Calculated properties

Task: estimate the rev-vdW-DF2 result for Mo(C₆H₆)(CO)₃* dissociation into Mo(CO)₃* and C₆H₆* on O-precovered Mo(110) (11.4 O/nm²) (1.75 nm² surface supercell) (remark: this method missed its lab check on clean surfaces' barriers; the layer has a lower arrangement that the search missed; the surface itself rearranges; the layer rearranges into a higher form than its reference, and a lower one may exist; only an estimate, as no saddle converged).
Answer: apparent activation barrier, referenced to the gas-phase reactant 0.60 eV